Simulation summary

AlAsO6V (P4_2nm, #102) by r2SCAN+U → rms displacement at 298 K (Al, c) 0.051 Å, rms displacement at 298 K (Al, perpendicular to c) 0.058 Å, rms displacement at 298 K (V, c) 0.047 Å, rms displacement at 298 K (V, perpendicular to c) 0.054 Å, rms displacement at 298 K (As, c) 0.045 Å, rms displacement at 298 K (As, perpendicular to c) 0.049 Å
Ba2NO3P (Pnma, #62) by DFT-r2SCAN → rms displacement at 298 K (O, a) 0.104 Å, rms displacement at 298 K (O, b) 0.115 Å, rms displacement at 298 K (O, c) 0.118 Å, rms displacement at 298 K (N, a) 0.094 Å, rms displacement at 298 K (N, b) 0.111 Å, rms displacement at 298 K (N, c) 0.082 Å
groatite (CaH2Mn2NaO12P3) by r2SCAN+U → rms displacement at 298 K (P, a) 0.074 Å, rms displacement at 298 K (P, b) 0.071 Å, rms displacement at 298 K (P, c) 0.074 Å, rms displacement at 298 K (O, a) 0.094 Å, rms displacement at 298 K (O, b) 0.094 Å, rms displacement at 298 K (O, c) 0.105 Å
layered monoclinic germanium disulfide by r2SCAN+rVV10 → rms displacement at 298 K (Ge, a) 0.120 Å, rms displacement at 298 K (Ge, b) 0.113 Å, rms displacement at 298 K (Ge, c) 0.162 Å, rms displacement at 298 K (S, a) 0.153 Å, rms displacement at 298 K (S, b) 0.144 Å, rms displacement at 298 K (S, c) 0.176 Å
LiMnO4·3H2O (P6_3mc, #186) by r2SCAN+rVV10 → rms displacement at 298 K (Li, c) 0.132 Å, rms displacement at 298 K (Li, perpendicular to c) 0.143 Å, rms displacement at 298 K (Mn, c) 0.134 Å, rms displacement at 298 K (Mn, perpendicular to c) 0.099 Å, rms displacement at 298 K (O, c) 0.160 Å, rms displacement at 298 K (O, perpendicular to c) 0.132 Å
AuO6Y3 (P-1, #2) by DFT-r2SCAN → rms displacement at 298 K (O, a) 0.079 Å, rms displacement at 298 K (O, b) 0.075 Å, rms displacement at 298 K (O, c) 0.081 Å
InO19Ta7 (P-6c2, #188) by DFT-r2SCAN → rms displacement at 298 K (In, c) 0.106 Å, rms displacement at 298 K (In, perpendicular to c) 0.084 Å, rms displacement at 298 K (Ta, c) 0.062 Å, rms displacement at 298 K (Ta, perpendicular to c) 0.064 Å, rms displacement at 298 K (O, c) 0.092 Å, rms displacement at 298 K (O, perpendicular to c) 0.085 Å
Nd2Cu(SO4)2(TeO3)2 (P-1) by DFT-r2SCAN → rms displacement at 298 K (Nd, a) 0.085 Å, rms displacement at 298 K (Nd, b) 0.078 Å, rms displacement at 298 K (Nd, c) 0.084 Å, rms displacement at 298 K (Cu, a) 0.075 Å, rms displacement at 298 K (Cu, b) 0.105 Å, rms displacement at 298 K (Cu, c) 0.096 Å
MnSeO4 (Pnma) by r2SCAN+U → rms displacement at 298 K (Mn, a) 0.107 Å, rms displacement at 298 K (Mn, b) 0.097 Å, rms displacement at 298 K (Mn, c) 0.116 Å, rms displacement at 298 K (Se, a) 0.076 Å, rms displacement at 298 K (Se, b) 0.090 Å, rms displacement at 298 K (Se, c) 0.083 Å
Cu2SiS3 (Fdd2) by DFT-r2SCAN → rms displacement at 298 K (S, a) 0.090 Å, rms displacement at 298 K (S, b) 0.088 Å, rms displacement at 298 K (S, c) 0.089 Å
zircon-type yttrium orthovanadate by DFT-r2SCAN → rms displacement at 298 K (Y, c) 0.065 Å, rms displacement at 298 K (Y, perpendicular to c) 0.071 Å, rms displacement at 298 K (V, c) 0.059 Å, rms displacement at 298 K (V, perpendicular to c) 0.070 Å, rms displacement at 298 K (O, c) 0.086 Å, rms displacement at 298 K (O, perpendicular to c) 0.100 Å
Ag2Fe2O5Se2Sr3 (I4/mmm, #139) by DFT-r2SCAN → rms displacement at 298 K (Ag, c) 0.153 Å, rms displacement at 298 K (Ag, perpendicular to c) 0.157 Å, rms displacement at 298 K (Sr, c) 0.102 Å, rms displacement at 298 K (Sr, perpendicular to c) 0.092 Å, rms displacement at 298 K (Fe, c) 0.071 Å, rms displacement at 298 K (Fe, perpendicular to c) 0.075 Å
potassium lanthanum sulfide (R-3m, #166) by r2SCAN+rVV10 → rms displacement at 298 K (K, c) 0.115 Å, rms displacement at 298 K (K, perpendicular to c) 0.132 Å, rms displacement at 298 K (La, c) 0.105 Å, rms displacement at 298 K (La, perpendicular to c) 0.083 Å, rms displacement at 298 K (S, c) 0.104 Å, rms displacement at 298 K (S, perpendicular to c) 0.098 Å
CrAu4 (I4/m) by DFT-r2SCAN → rms displacement at 298 K (Cr, c) 0.091 Å, rms displacement at 298 K (Cr, perpendicular to c) 0.092 Å, rms displacement at 298 K (Au, c) 0.092 Å, rms displacement at 298 K (Au, perpendicular to c) 0.092 Å
Be2CuGaTe4 (I-42m, #121) by r2SCAN+rVV10 → rms displacement at 298 K (Te, c) 0.090 Å, rms displacement at 298 K (Te, perpendicular to c) 0.090 Å
NaNbSSe (P6_3mc, #186) by DFT-r2SCAN → rms displacement at 298 K (Na, c) 0.103 Å, rms displacement at 298 K (Na, perpendicular to c) 0.116 Å, rms displacement at 298 K (Nb, c) 0.063 Å, rms displacement at 298 K (Nb, perpendicular to c) 0.067 Å, rms displacement at 298 K (Se, c) 0.070 Å, rms displacement at 298 K (Se, perpendicular to c) 0.076 Å